substitutional nitrogen impurity (N_O) in low-density (5.24 g cm⁻³) amorphous InGaZnO4, at an O site originally bonded to Ga at 1.82 Å, Ga at 1.89 Å, Zn at 2.03 Å
functional: DFT-r2SCAN
remark: a learned potential made the glass; not checked against measurements, and a related check on crystals missed; a single hole may be bound too weakly; one site in one model; the holes would rather be in the valence band
effective Hubbard correlation energy U of the defect: 0.84 eV